Task: estimate the RPBE on r2SCAN geometries result for In_Cu in a-Cu<sub>50</sub>Ta<sub>50</sub> (site-averaged) (remark: not checked against measurements; a learned potential made the glass; only 1 site gave a value; sites were chosen for an easy hop of the host's atom).
Answer: solute–vacancy binding energy for an adjacent Cu vacancy (positive = attraction) -0.07 eV and migration barrier into a neighboring Cu vacancy 0.66 eV

Q: What does RPBE on r2SCAN geometries give for Ga_Cu in a-Cu<sub>50</sub>Ta<sub>50</sub> (site-averaged) (remark: not checked against measurements; a learned potential made the glass; only 2 sites gave a value; sites were chosen for an easy hop of the host's atom)?
A: The solute–vacancy binding energy for an adjacent Cu vacancy (positive = attraction) is 0.16 eV and the migration barrier into a neighboring Cu vacancy is 0.52 eV.

Q: What does RPBE on r2SCAN geometries give for Hf_Cu in a-Cu<sub>50</sub>Ta<sub>50</sub> (site-averaged) (remark: not checked against measurements; a learned potential made the glass; only 1 site gave a value; sites were chosen for an easy hop of the host's atom)?
A: The solute–vacancy binding energy for an adjacent Cu vacancy (positive = attraction) is 0.10 eV and the migration barrier into a neighboring Cu vacancy is 0.48 eV.

Q: What does r2SCAN meta-GGA give for Y_Cu in a-Cu<sub>50</sub>Ta<sub>50</sub> (site-averaged) (remark: not checked against measurements; a learned potential made the glass; some hops differ from the host atom's; only 2 sites gave a value; sites were chosen for an easy hop of the host's atom)?
A: The solute–vacancy binding energy for an adjacent Cu vacancy (positive = attraction) is 0.93 eV.

Q: What does RPBE on r2SCAN geometries give for Pt on Cu's site in amorphous Cu50Zr50 (mean over sites) (remark: not checked against measurements; a learned potential made the glass; sites were chosen for an easy hop of the host's atom)?
A: The solute–vacancy binding energy for an adjacent Cu vacancy (positive = attraction) is 0.14 eV.